Compound, Symmetry, Case, expt., Theory, Result
rhombohedral NaLi2MoF6, "R-3, #148", uniaxially strained by -3% along [0001], -, HSE06, calculated bandgap energy 4.57 eV
monoclinic SiO2, "P21, #4", under 4 GPa, "SiO2 (amorphous, fused quartz fiber) at ambient pressure: density 2.2 g/cm³", PBEsol, a-axis length 4.615 angstrom; lattice constant b 7.846 angstrom; cell parameter along the c axis 4.878 angstrom; theoretical density 2.563 g/cm3; mean nearest-neighbour distance 1.609 angstrom; shortest center-to-vertex distance in the Si coordination polyhedron 1.601 angstrom